Q: What does DFT (r2SCAN) give for an isolated sheet of SnSe2?
A: The ionisation energy is 6.4 eV.

Q: What does DFT (LDA) give for an isolated sheet of ordered Sn0.5Ge0.5Sb2Se4 (remark: doubtful)?
A: The ionisation energy is 5.7 eV.

Task: estimate the DFT (PBE) result for an isolated sheet of InSbS3 (remark: doubtful).
Answer: ionisation energy 5.8 eV

Q: What does DFT (PBE) give for a sheet of HfZrS4 (-3% biaxial strain in its plane)?
A: The ionisation energy is 6.2 eV.

Q: What does revPBE give for an isolated sheet of PtO2?
A: The ionisation energy is 7.1 eV.

Task: estimate the DFT (PBEsol) result for an isolated sheet of ordered Bi2Te1.5Se1.5 (in-plane strain: +2.25%, biaxial).
Answer: ionisation energy 5.8 eV

Q: What does DFT (PBEsol) give for an isolated sheet of Bi2PbSe4?
A: The ionisation energy is 5.9 eV.

Task: estimate the PBEsol+D3(BJ) result for an isolated sheet of GaTlS2 (remark: doubtful).
Answer: ionisation energy 5.8 eV

Task: estimate the LAK result for an isolated sheet of HfSSe (remark: doubtful).
Answer: ionisation energy 6.3 eV

Q: What does PBE+D3(BJ)+SOC give for an isolated sheet of Sb2SeTe2 (remark: doubtful)?
A: The ionisation energy is 5.3 eV.

Task: estimate the DFT (PBE) result for an isolated sheet of HfSe2 (in-plane strain: +1%, biaxial).
Answer: ionisation energy 5.7 eV

Q: What does HSEsol give for an isolated sheet of CuF2?
A: The ionisation energy is 9.9 eV.